GGA-PBE run on lead titanium nitride PbTiN2 in R-3m, P = 6 GPa finished: a-axis length = 3.157 Å, lattice parameter c = 17.77 Å, mass density = 9.191 g/cc, nearest-neighbor distance averaged over all atoms = 2.242 Å, shortest Pb nearest-neighbour distance = 2.628 Å, longest Pb bond length in the first coordination shell = 2.628 Å
HSE06 hybrid DFT run on LaSbO3 in P21/m, at the lattice parameters of LaAsO3 finished: computed bandgap energy = 1.89 eV